DFT results

* TiInCuS4 (#91): r²SCAN+rVV10 density 4.39 g/cm³, energy above competing phases 9 meV/atom, cohesive energy 4.43 eV/atom
* TlAsTeO6 (#74): r2SCAN density 7.10 g/cm³, energy above competing phases 23 meV/atom, cohesive energy 3.81 eV/atom
* GaBeAsTe (#24): r²SCAN+rVV10 density 5.19 g/cm³, cohesive energy 3.51 eV/atom
* Ag3Mg2La3LiAs6 (#146): r2SCAN density 5.85 g/cm³, energy above competing phases 30 meV/atom, cohesive energy 3.83 eV/atom, states at Fermi level 0.29 per eV per atom
* HfPtGe (P63mc): r2SCAN density 13.23 g/cm³, cohesive energy 6.29 eV/atom
* Rh3Te8 (#148): r2SCAN density 8.02 g/cm³, energy above competing phases -10 meV/atom, cohesive energy 3.53 eV/atom, states at Fermi level 0.30 per eV per atom
* Pt10As3Te17 (P-1): r2SCAN density 9.68 g/cm³, energy above competing phases 51 meV/atom, cohesive energy 3.87 eV/atom, states at Fermi level 0.22 per eV per atom
* Cd8Ag6Pt3Ba2 (#166): r²SCAN-L density 9.61 g/cm³, states at Fermi level 0.49 per eV per atom
* orthorhombic GaLaO3 (#62): r2SCAN density 7.21 g/cm³, energy above competing phases -16 meV/atom, cohesive energy 6.02 eV/atom; vs measured: density = 7.208 g/cm³ (perovskite, from unit-cell volume)
* Ni4SiTe7 (P3m1): r2SCAN density 6.88 g/cm³, energy above competing phases 84 meV/atom, cohesive energy 3.42 eV/atom, states at Fermi level 0.52 per eV per atom
* Pd3Ta2Te5 (#62): r²SCAN+rVV10 density 8.88 g/cm³, energy above competing phases -13 meV/atom, cohesive energy 4.70 eV/atom, states at Fermi level 0.13 per eV per atom
* TaNb2O4(PO4)2F (P21/c): r²SCAN+rVV10 density 4.13 g/cm³, energy above competing phases 26 meV/atom, cohesive energy 6.39 eV/atom
* Ti3Zn2Se2S6 (#212): r²SCAN+rVV10 density 3.91 g/cm³, energy above competing phases 118 meV/atom, cohesive energy 4.41 eV/atom
* ZnHg4Hf2 (#123): r2SCAN density 13.89 g/cm³, energy above competing phases 138 meV/atom, cohesive energy 2.27 eV/atom, states at Fermi level 0.66 per eV per atom
* VNa3Se4 (#62): r²SCAN+rVV10 density 3.61 g/cm³, energy above competing phases 11 meV/atom, cohesive energy 3.46 eV/atom
* HfZnCuCsS4 (#40): r²SCAN+rVV10 density 4.53 g/cm³, energy above competing phases 146 meV/atom, cohesive energy 4.43 eV/atom